Ga<sub>2</sub>InP<sub>3</sub> (Pmm2, #25); r²SCAN (remark: without LO-TO splitting); highest phonon wavenumber at q = 0 (without LO–TO splitting) 379 cm⁻¹
NbTaAgLiO<sub>6</sub> (R3, #146); r²SCAN; volume 11.6 Å³/atom
ScYF<sub>6</sub> (Fm-3m, #225); HSE06+BSE; binding energy of the first direct exciton 2.983 eV; lowest optically allowed excitonic transition energy 7.073 eV; index of refraction n at a wavelength of 589 nm accounting for electron-hole attraction 1.497
IrTi<sub>5</sub> (P4/mmm, #123); r²SCAN; e-ph resistivity at 300 K (I ∥ ab) 50.21 uOhm cm; phonon-limited resistivity along the c axis at 300 K 163.8 uOhm cm; electron-phonon interaction constant lambda 1.239; mean free path of electrons at 300 K 1.780 nm
AlNbMn (P6<sub>3</sub>/mmc, #194); SevenNet-l3i5 (machine-learned potential); single-crystal elastic constant C44 37.40 GPa; polycrystalline Poisson's ratio ν (Hill average) 0.338; speed of sound (longitudinal, polycrystalline) 5.449 km/s; transverse elastic wave velocity in the polycrystal 2.698 km/s; Θ<sub>D</sub> (elastic) 364.3 K
Mg4SnTe5 (Immm); MS1; ΔE<sub>f</sub> -0.72 eV per atom
Ti<sub>4</sub>Bi<sub>2</sub>O<sub>11</sub> (C2/m, #12), under biaxial strain of +1% in the (001) plane; HSE06; first-shell Bi bond distance (max.) 2.457 Å; out-of-plane strain ε<sub>⊥</sub> for the (001) orientation -0.904 %
AlCuMg<sub>2</sub>Se<sub>4</sub> (I-42m, #121); PBEsol+D3; electron effective mass m* 0.15 m0